DFT results

Formula & Space group & System & Theory & Remark & Energy of formation [eV] \\
\hline
Hf3S2Se2Te2 & - & neutral sulfur vacancy (V_S) in a sheet, 27-atom cell, from the pure elements & PET-OMat-S (machine-learned potential) & - & 3.25 \\
yttrium monoaluminate (YAlO3) & Imma & neutral lithium interstitial (Li_i), 40-atom cell, from the pure elements & LDA & doubtful: it includes the strain energy of another functional's geometry & 3.47 \\
W3MoS4Se4 & P1 & neutral selenium vacancy (V_Se) (site 4 of 4), 24-atom cell, from the pure elements & MACE-MPA-0+D3(BJ) (machine-learned potential) & - & 2.69 \\
Pb3ZrTi2O9 & Pm & neutral lead vacancy (V_Pb) (6-fold site), 30-atom cell, from the pure elements & PET-OMAD-S+D3(BJ) (machine-learned potential) & - & 4.32 \\
Mg5Pb & R32 & neutral lead vacancy (V_Pb), 24-atom cell, Mg-rich & PBE+D3(BJ) & doubtful: it includes the strain energy of another functional's geometry & 1.04 \\
Th2SiGeO8 & I-4m2 & neutral interstitial oxygen (O_i), 48-atom cell, from the pure elements & r²SCAN+D3(BJ) & - & 1.41 \\
W3MoGeSi7 & Pmm2 & neutral Si vacancy (site 4 of 5), 24-atom cell, from the pure elements & r²SCAN & - & 2.75 \\
Cd2ZnSeTe2 & P3m1 & neutral zinc vacancy (V_Zn), 24-atom cell, from the pure elements & PET-OMAD-S (machine-learned potential) & - & 2.18 \\
Ge6TeSe5 & Cm & neutral Ge vacancy (site 4 of 4), 36-atom cell, from the pure elements & PBE+rVV10L & doubtful: it includes the strain energy of another functional's geometry & 0.59 \\
Zr3CN & R3c & neutral interstitial nitrogen (N_i), 30-atom cell, from the pure elements & PBE & - & -3.31 \\
SbVO4 & I-4m2 & neutral O vacancy (next to 1 Sb and 2 V), 24-atom cell, from the pure elements & PBEsol & doubtful & 3.36 \\
Sr5Si3 & I4/mcm & neutral Si vacancy (9-fold site), 32-atom cell, Si-rich & LAK & doubtful: it includes the strain energy of another functional's geometry & 1.60 \\
NbWS4 & - & neutral niobium vacancy (V_Nb) in a sheet, 36-atom cell, from the pure elements & LDA & - & 7.26 \\
Ti3HfCN3 & P4/mmm & neutral Ti-on-Hf antisite, 32-atom cell, from the pure elements & MACE-MPA-0 (machine-learned potential) & - & 0.01 \\
MgZn4O5 & R3m & neutral interstitial zinc (Zn_i), 30-atom cell, from the pure elements & PBE & - & 3.49 \\
In2Ga3AlAs6 & Pm & neutral antisite aluminum on the indium sublattice (Al_In) (site 1 of 2), 24-atom cell, from the pure elements & SCAN & doubtful: it includes the strain energy of another functional's geometry & -0.55 \\
Ga3Al2As4Sb & R3m & neutral aluminum vacancy (V_Al) (next to 4 As), 30-atom cell, from the pure elements & PET-OMat-S (machine-learned potential) & - & 3.46 \\
NaCl-type magnesium telluride & - & neutral magnesium vacancy (V_Mg), 54-atom cell, Te-rich & PBE & - & 0.95 \\
InGa3Te2S2 & P3m1 & neutral gallium vacancy (V_Ga) (site 2 of 3), 32-atom cell, from the pure elements & r²SCAN+D3(BJ) & - & 2.44 \\
rock salt indium mononitride & Fm-3m & neutral oxygen interstitial (O_i), 32-atom cell, N-rich & r²SCAN+D4 & - & 0.53 \\
Sc5InN6 & P2/m & neutral scandium vacancy (V_Sc) (site 2 of 3), 24-atom cell, from the pure elements & r²SCAN & - & 10.14 \\
NbMoSe2Te2 & P-6m2 & neutral molybdenum vacancy (V_Mo), 24-atom cell, from the pure elements & PET-OMAD-S (machine-learned potential) & doubtful: it includes the strain energy of another functional's geometry & 2.90 \\
WMoS2Se2 & P-6m2 & neutral sulfur vacancy (V_S), 24-atom cell, from the pure elements & LAK & doubtful: it includes the strain energy of another functional's geometry & 3.05 \\
τ-Co23B6 & - & neutral interstitial boron (B_i), 29-atom cell, Co-rich & PET-OMat-S (machine-learned potential) & - & 0.76 \\
In2GaAlN4 & Pm & neutral interstitial aluminum (Al_i), 32-atom cell, from the pure elements & PBEsol & - & 4.07 \\
TiMo3N4 & P6_3/mmc & neutral antisite molybdenum on the titanium sublattice (Mo_Ti), 32-atom cell, from the pure elements & PBEsol & - & 2.17 \\
Al6PAs4Sb & P3m1 & neutral arsenic vacancy (V_As) (site 3 of 4), 48-atom cell, from the pure elements & PBE & - & 3.80 \\
InGaAl2N4 & P-42m & neutral In vacancy, 32-atom cell, from the pure elements & PET-OMat-S (machine-learned potential) & - & 5.64 \\
NbPt2Si3 & Pmc2_1 & neutral silicon vacancy (V_Si) (next to 2 Nb, 4 Pt and 2 Si), 24-atom cell, from the pure elements & PBEsol & doubtful: it includes the strain energy of another functional's geometry & 3.44 \\
TiWAl6 & C2/m & neutral hydrogen interstitial (H_i), 24-atom cell, from the pure elements & PBE & - & 0.62 \\
2H-CuInO2 & P63/mmc & neutral Cu vacancy, 32-atom cell, from the pure elements & PET-OMat-S (machine-learned potential) & - & 1.00 \\
vanadium aluminium carbide MAX phase & - & neutral vanadium vacancy (Vac_V), 32-atom cell, from the pure elements & MACE-MPA-0 (machine-learned potential) & - & 3.77 \\